DFT results

DFT (LDA) run on LaYGa2O6 in #121 finished: hole mass (harmonic mean over directions) = 0.979 m_e
DFT (LDA) run on YBiSSe2 in #160 finished: hole mass (harmonic mean over directions) = 0.510 m_e
r2SCAN+D4 run on B3P2N in Cmc21 finished: hole mass (harmonic mean over directions) = 0.517 m_e, highest zone-centre vibration of the computed cell = 947.0 cm⁻¹, energy of mixing from BN and BP in the P63mc structure = 302.5 meV/atom
DFT-r2SCAN run on kawazulite (Bi2Te2Se), 2D sheet, thickness 1 layer finished: hole mass (harmonic mean over directions) = 0.341 m_e
non-SCC DFTB+LJ (tight binding) run on BN in P-6m2, sheet, 3 layers finished: hole mass (harmonic mean over directions) = 0.653 m_e
DFT-PBEsol run on titanium orthosilicate in #216 (remark: doubtful) finished: hole mass (harmonic mean over directions) = 1.630 m_e
DFT-r2SCAN run on ScGaY2N4 in #6 (remark: doubtful) finished: hole mass (harmonic mean over directions) = 1.429 m_e
DFT-PBEsol run on InGaAl3Sb5 in #8 finished: hole mass (harmonic mean over directions) = 0.114 m_e, energy of mixing from Ga2Al3Sb5 and In2Al3Sb5 in the Imm2 structure = 1.516 meV/atom
DFT-PBEsol run on GaAlAsSb in #8 finished: hole mass (harmonic mean over directions) = 0.080 m_e
DFT-PBE run on Si4C2SnGe in Pm (remark: doubtful: the gap is so narrow that the bands may be inverted) finished: hole mass (harmonic mean over directions) = 0.229 m_e
DFT-PBEsol run on Y4Hf2TiSnO14 in C2/m finished: hole mass (harmonic mean over directions) = 1.066 m_e, energy of mixing from Y4Ti3SnO14 and Y4Hf3SnO14 in the R-3m structure = 1.564 meV/atom
DFT (LDA) run on HfZrS4 in #12, 2D sheet, thickness 1 layer finished: hole mass (harmonic mean over directions) = 0.221 m_e
r2SCAN+D3(BJ) run on In2Ga2P2SbAs in #6 finished: hole mass (harmonic mean over directions) = 0.128 m_e
DFT-r2SCAN run on SnWO5 in Pmc21 finished: hole mass (harmonic mean over directions) = 4.736 m_e
DFT-PBEsol run on B6AsN5 in #157 finished: hole mass (harmonic mean over directions) = 0.663 m_e, shear modulus (Hill average) = 282.2 GPa, Young's modulus (Hill average) = 647.1 GPa, highest zone-centre vibration of the computed cell = 1025 cm⁻¹, energy of mixing from BAs and BN in the P63mc structure = 416.6 meV/atom, Poisson's ratio (Hill average) = 0.147
DFT-PBE run on CdZn2O3 in #36 (remark: doubtful: the gap is so narrow that the bands may be inverted) finished: hole mass (harmonic mean over directions) = 0.192 m_e
r2SCAN+rVV10 run on 2H-WSSe in P63mc, sheet, 3 layers finished: hole mass (harmonic mean over directions) = 1.161 m_e
PBE+D3(BJ) run on Cd2SbPS6 in Cm finished: hole mass (harmonic mean over directions) = 0.762 m_e
PBE+D3(BJ) run on YCl3 in C2/m, sheet, 2 layers (remark: doubtful) finished: hole mass (harmonic mean over directions) = 4.709 m_e
DFT-PBEsol run on Ag10P2S8ICl3 in #8 finished: hole mass (harmonic mean over directions) = 1.089 m_e, energy of mixing from Ag5PS4I2 and Ag5PS4Cl2 in the Amm2 structure = -1.484 meV/atom
DFT-PBE run on Li4Ge4Ta3NbO20 in #6 finished: hole mass (harmonic mean over directions) = 2.634 m_e, energy of mixing from LiGeNbO5 and LiGeTaO5 in the Pnma structure = 0.477 meV/atom
DFT (LDA) run on ZnCdIn4O8 in #216 (remark: doubtful) finished: hole mass (harmonic mean over directions) = 1.634 m_e
DFT-PBEsol run on CsRbNa2Be2F8 in #143 (remark: doubtful) finished: hole mass (harmonic mean over directions) = 7.753 m_e
LDA (VWN) run on 2H-tin disulfide finished: hole mass (harmonic mean over directions) = 0.672 m_e